First-principles data

compound, symmetry, system, method, result
hexagonal ZrO, -, -, DFT (PBEsol), N(E) within ~0.2 eV of EF 0.053 states/eV per atom; modulus of rigidity (Hill average) 124.2 GPa; Young's modulus (Voigt–Reuss–Hill average) 312.3 GPa; elastic constant C11 357.0 GPa; elastic constant C12 109.1 GPa; elastic constant C13 158.8 GPa
Ag₅ScAs, #123, +1% equibiaxial strain in (001), DFT (LDA), "N(E) within ~0.2 eV of EF 0.539 states/eV per atom; E_strained − E_unstrained 0.652 meV/atom; average in-plane normal stress (+ tensile, − compressive) 0.661 GPa"
NbTaSi₃C₅, #156, +1% uniaxial deformation along [11̄00], hybrid DFT (HSE06), N(E) within ~0.2 eV of EF 0.215 states/eV per atom
Zr3AlC, Pm-3m, -0.5% biaxial strain in the (001) plane, DFT (r2SCAN), "N(E) within ~0.2 eV of EF 0.418 states/eV per atom; E_strained − E_unstrained 0.939 meV/atom; average in-plane normal stress (+ tensile, − compressive) -1.647 GPa"
AlAu₂Zr, #194, -2.4% equibiaxial strain in (0001), DFT (PBEsol), "N(E) within ~0.2 eV of EF 0.554 states/eV per atom; E_strained − E_unstrained 17.86 meV/atom; average in-plane normal stress (+ tensile, − compressive) -6.425 GPa"
Mn₅Ta₄Ti, #123, -, hybrid DFT (HSE06), N(E) within ~0.2 eV of EF 0.195 states/eV per atom; modulus of rigidity (Hill average) 137.5 GPa; Young's modulus (Voigt–Reuss–Hill average) 346.6 GPa; elastic constant C11 502.3 GPa; elastic constant C12 114.3 GPa; elastic constant C13 111.0 GPa
Cd₃MgS₃Se, #47, +1.5% equibiaxial strain in (100), DFT (PBEsol), "N(E) within ~0.2 eV of EF 0.067 states/eV per atom; E_strained − E_unstrained 3.455 meV/atom; average in-plane normal stress (+ tensile, − compressive) 1.988 GPa"
RuGe, Pnma, -, DFT (PBEsol), N(E) within ~0.2 eV of EF 0.784 states/eV per atom